DFT results

Within PBEsol, Nb on Ru's site in RuAl [Pm-3m] (remark: not checked against measurements) is found to have an E_f − E_f,min for Nb sites, Ru-rich limit bounded by zero native defect formation energy of 3.00 eV, an E_f − E_f,min for Nb sites, Al-rich limit bounded by zero native defect formation energy of 0.73 eV and a relative formation energy of Nb (most stable site = 0) at chemical potentials midway between the two limits of 1.86 eV. An Al-site vacancy in wurtzite aluminium nitride [P63mc, no. 186] (total magnetization (μB): 2 for q = +1, 3 for q = 0) was studied in r2SCAN (remark: may be a broken-symmetry spin state; such barriers missed their lab check, and real ones can be far lower), where its classical thermal barrier for hole capture from the 1D configuration-coordinate model, starting charge state 0 equals 0.00 eV and its nonradiative hole capture barrier in the Marcus approximation, charge state 0 before capture equals 0.00 eV.